Simulation summary

BaAl₂Si₂ in No. 63, r2SCAN-relaxed structure, a < c < b / PBEsol + Boltzmann transport with a constant mean free path (remark: the same calculation in r2SCAN missed its lab check) / apparent carrier density 1/(e·abs(⟨RH⟩)) at 295 K 0.813 ×10²² cm⁻³ / Hall mobility per nm of mean free path at 295 K 1.64 cm²/Vs
ZrPtGa in No. 189, crystal structure from r2SCAN / r2SCAN + Boltzmann transport with a constant mean free path (remark: this method missed its lab check; so anisotropic that a polycrystal's value can lie far from the mean; numerically unsure, as it hardly conducts in one direction) / apparent carrier density 1/(e·abs(⟨RH⟩)) at 295 K 0.979 ×10²² cm⁻³
L12 PdCu3 in Pm-3m, r2SCAN structure / PBEsol + Boltzmann transport with a constant mean free path (remark: the same calculation in r2SCAN missed its lab check) / apparent carrier density 1/(e·abs(⟨RH⟩)) at 295 K 19.2 ×10²² cm⁻³ / Hall mobility per nm of mean free path at 295 K 0.399 cm²/Vs
Lu₅Ir₂ in No. 15, structure optimized with r2SCAN, axes chosen so that a > c > b / r2SCAN with spin–orbit coupling + Boltzmann transport with a constant mean free path (remark: the same calculation in r2SCAN missed its lab check) / apparent carrier density 1/(e·abs(⟨RH⟩)) at 295 K 1.85 ×10²² cm⁻³ / Hall mobility per nm of mean free path at 295 K 0.778 cm²/Vs
BaPdSi₃ in No. 107, crystal structure from r2SCAN / LAK + Boltzmann transport with a constant mean free path (remark: the same calculation in r2SCAN missed its lab check) / apparent carrier density 1/(e·abs(⟨RH⟩)) at 295 K 63.0 ×10²² cm⁻³ / Hall mobility per nm of mean free path at 295 K 0.0643 cm²/Vs
Lu₄B₃C₄ in No. 2, r2SCAN-relaxed structure, a < b < c / PBEsol + Boltzmann transport with a constant mean free path (remark: the same calculation in r2SCAN missed its lab check; the mean Hall coefficient's sign depends on the scattering that is assumed; so anisotropic that a polycrystal's value can lie far from the mean) / apparent carrier density 1/(e·abs(⟨RH⟩)) at 295 K 3.84 ×10²² cm⁻³ / Hall mobility per nm of mean free path at 295 K 0.686 cm²/Vs
pyrite-type rhodium diselenide, crystal structure from r2SCAN / r2SCAN + Boltzmann transport with a constant mean free path (remark: this method missed its lab check) / apparent carrier density 1/(e·abs(⟨RH⟩)) at 295 K 2.76 ×10²² cm⁻³ / Hall mobility per nm of mean free path at 295 K 1.87 cm²/Vs
ZrOsGe in No. 189, crystal structure from r2SCAN / r2SCAN with spin–orbit coupling + Boltzmann transport with a constant mean free path (remark: the same calculation in r2SCAN missed its lab check; so anisotropic that a polycrystal's value can lie far from the mean) / apparent carrier density 1/(e·abs(⟨RH⟩)) at 295 K 1.55 ×10²² cm⁻³ / Hall mobility per nm of mean free path at 295 K 2.52 cm²/Vs
α-Ta2C in P-3m1, r2SCAN structure / PBEsol + Boltzmann transport with a constant mean free path (remark: the same calculation in r2SCAN missed its lab check) / apparent carrier density 1/(e·abs(⟨RH⟩)) at 295 K 0.415 ×10²² cm⁻³ / Hall mobility per nm of mean free path at 295 K 6.50 cm²/Vs
divanadium hydride in No. 12, r²SCAN geometry, b < a < c setting / PBEsol + Boltzmann transport with a constant mean free path (remark: the same calculation in r2SCAN missed its lab check; the lattice has imaginary phonons at 295 K in one or more functionals) / apparent carrier density 1/(e·abs(⟨RH⟩)) at 295 K 3.88 ×10²² cm⁻³ / Hall mobility per nm of mean free path at 295 K 2.33 cm²/Vs
NbGe2 in P6222, r2SCAN structure / HSE06 + Boltzmann transport with a constant mean free path (remark: the same calculation in r2SCAN missed its lab check) / apparent carrier density 1/(e·abs(⟨RH⟩)) at 295 K 2.58 ×10²² cm⁻³ / Hall mobility per nm of mean free path at 295 K 1.35 cm²/Vs
Mo₃CoB₃ in No. 63, r2SCAN-relaxed structure, a < b < c / LAK + Boltzmann transport with a constant mean free path (remark: the same calculation in r2SCAN missed its lab check) / apparent carrier density 1/(e·abs(⟨RH⟩)) at 295 K 8.31 ×10²² cm⁻³ / Hall mobility per nm of mean free path at 295 K 0.483 cm²/Vs
YRh₂Si₂ in No. 139, crystal structure from r2SCAN / PBEsol + Boltzmann transport with a constant mean free path (remark: the same calculation in r2SCAN missed its lab check) / apparent carrier density 1/(e·abs(⟨RH⟩)) at 295 K 2.01 ×10²² cm⁻³ / Hall mobility per nm of mean free path at 295 K 2.04 cm²/Vs
B2 OsAl, crystal structure from r2SCAN / HSE06 + Boltzmann transport with a constant mean free path (remark: the same calculation in r2SCAN missed its lab check) / apparent carrier density 1/(e·abs(⟨RH⟩)) at 295 K 4.59 ×10²² cm⁻³ / Hall mobility per nm of mean free path at 295 K 2.41 cm²/Vs
LaMgRh in Pnma, r2SCAN structure, axes b < a < c / HSE06 + Boltzmann transport with a constant mean free path (remark: the same calculation in r2SCAN missed its lab check; so anisotropic that a polycrystal's value can lie far from the mean) / apparent carrier density 1/(e·abs(⟨RH⟩)) at 295 K 1.30 ×10²² cm⁻³ / Hall mobility per nm of mean free path at 295 K 1.77 cm²/Vs
LiCu2Ge in Fm-3m, r2SCAN structure / r2SCAN with spin–orbit coupling + Boltzmann transport with a constant mean free path (remark: the same calculation in r2SCAN missed its lab check) / apparent carrier density 1/(e·abs(⟨RH⟩)) at 295 K 3.92 ×10²² cm⁻³ / Hall mobility per nm of mean free path at 295 K 1.70 cm²/Vs
Zr2Ni2In in P4/mbm, r2SCAN structure / HSE06 + Boltzmann transport with a constant mean free path (remark: the same calculation in r2SCAN missed its lab check; so anisotropic that a polycrystal's value can lie far from the mean) / apparent carrier density 1/(e·abs(⟨RH⟩)) at 295 K 1.36 ×10²² cm⁻³ / Hall mobility per nm of mean free path at 295 K 2.91 cm²/Vs
shandite-type Rh₃Tl₂S₂, crystal structure from r2SCAN / r2SCAN with spin–orbit coupling + Boltzmann transport with a constant mean free path (remark: the same calculation in r2SCAN missed its lab check) / apparent carrier density 1/(e·abs(⟨RH⟩)) at 295 K 1.15 ×10²² cm⁻³ / Hall mobility per nm of mean free path at 295 K 2.81 cm²/Vs
ScCu₄Sn in No. 216, crystal structure from r2SCAN / PBEsol + Boltzmann transport with a constant mean free path (remark: the same calculation in r2SCAN missed its lab check; the lattice has imaginary phonons at 295 K in one or more functionals) / apparent carrier density 1/(e·abs(⟨RH⟩)) at 295 K 2.44 ×10²² cm⁻³ / Hall mobility per nm of mean free path at 295 K 2.14 cm²/Vs
Pd₈In₂Se in No. 123, crystal structure from r2SCAN / r2SCAN + Boltzmann transport with a constant mean free path (remark: this method missed its lab check) / apparent carrier density 1/(e·abs(⟨RH⟩)) at 295 K 1.20 ×10²² cm⁻³ / Hall mobility per nm of mean free path at 295 K 1.85 cm²/Vs
YPd₂Si₂ in No. 139, crystal structure from r2SCAN / LAK + Boltzmann transport with a constant mean free path (remark: the same calculation in r2SCAN missed its lab check) / apparent carrier density 1/(e·abs(⟨RH⟩)) at 295 K 12.2 ×10²² cm⁻³ / Hall mobility per nm of mean free path at 295 K 0.452 cm²/Vs
LuNiPb in No. 189, crystal structure from r2SCAN / r2SCAN + Boltzmann transport with a constant mean free path (remark: this method missed its lab check; so anisotropic that a polycrystal's value can lie far from the mean) / apparent carrier density 1/(e·abs(⟨RH⟩)) at 295 K 0.513 ×10²² cm⁻³ / Hall mobility per nm of mean free path at 295 K 5.30 cm²/Vs
Al3Ni in Pnma, r2SCAN structure, axes c < a < b / PBEsol + Boltzmann transport with a constant mean free path (remark: the same calculation in r2SCAN missed its lab check) / apparent carrier density 1/(e·abs(⟨RH⟩)) at 295 K 1.66 ×10²² cm⁻³ / Hall mobility per nm of mean free path at 295 K 2.53 cm²/Vs
LaRhSi in No. 198, crystal structure from r2SCAN / r2SCAN with spin–orbit coupling + Boltzmann transport with a constant mean free path (remark: the same calculation in r2SCAN missed its lab check) / apparent carrier density 1/(e·abs(⟨RH⟩)) at 295 K 0.592 ×10²² cm⁻³ / Hall mobility per nm of mean free path at 295 K 2.76 cm²/Vs
Ni3C in R-3c, r2SCAN structure / PBEsol + Boltzmann transport with a constant mean free path (remark: the same calculation in r2SCAN missed its lab check) / apparent carrier density 1/(e·abs(⟨RH⟩)) at 295 K 13.3 ×10²² cm⁻³ / Hall mobility per nm of mean free path at 295 K 0.450 cm²/Vs
hexagonal BaZrSe3 in P63/mmc, r2SCAN structure / r2SCAN with spin–orbit coupling + Boltzmann transport with a constant mean free path (remark: the same calculation in r2SCAN missed its lab check; without dispersion, so weakly bound layers or chains may lie too far apart; its Fermi surface is small, so slight doping could change this greatly; it has a gap, or nearly one, in some functional, so may be no metal; the mean Hall coefficient's sign depends on the scattering that is assumed; may not be converged) / apparent carrier density 1/(e·abs(⟨RH⟩)) at 295 K 0.0239 ×10²² cm⁻³ / Hall mobility per nm of mean free path at 295 K 1.35 cm²/Vs
Ta₅Ni₄P₄ in No. 87, crystal structure from r2SCAN / LAK + Boltzmann transport with a constant mean free path (remark: the same calculation in r2SCAN missed its lab check) / apparent carrier density 1/(e·abs(⟨RH⟩)) at 295 K 2.48 ×10²² cm⁻³ / Hall mobility per nm of mean free path at 295 K 1.05 cm²/Vs
α-elemental magnesium, crystal structure from r2SCAN / HSE06 + Boltzmann transport with a constant mean free path (remark: the same calculation in r2SCAN missed its lab check) / apparent carrier density 1/(e·abs(⟨RH⟩)) at 295 K 49.4 ×10²² cm⁻³ / Hall mobility per nm of mean free path at 295 K 0.124 cm²/Vs
vanadium metal in No. 229, crystal structure from r2SCAN / HSE06 + Boltzmann transport with a constant mean free path (remark: the same calculation in r2SCAN missed its lab check) / apparent carrier density 1/(e·abs(⟨RH⟩)) at 295 K 8.94 ×10²² cm⁻³ / Hall mobility per nm of mean free path at 295 K 1.95 cm²/Vs
CaIrIn₄ in No. 51, structure optimized with r2SCAN, axes chosen so that a > c > b / HSE06 + Boltzmann transport with a constant mean free path (remark: the same calculation in r2SCAN missed its lab check) / apparent carrier density 1/(e·abs(⟨RH⟩)) at 295 K 0.936 ×10²² cm⁻³ / Hall mobility per nm of mean free path at 295 K 2.23 cm²/Vs
RbHg₂ in No. 74, r2SCAN-relaxed structure, a < b < c / PBEsol + Boltzmann transport with a constant mean free path (remark: the same calculation in r2SCAN missed its lab check) / apparent carrier density 1/(e·abs(⟨RH⟩)) at 295 K 2.51 ×10²² cm⁻³ / Hall mobility per nm of mean free path at 295 K 1.16 cm²/Vs
Sc₃MgRu₂ in No. 123, crystal structure from r2SCAN / HSE06 + Boltzmann transport with a constant mean free path (remark: the same calculation in r2SCAN missed its lab check) / apparent carrier density 1/(e·abs(⟨RH⟩)) at 295 K 1.94 ×10²² cm⁻³ / Hall mobility per nm of mean free path at 295 K 2.58 cm²/Vs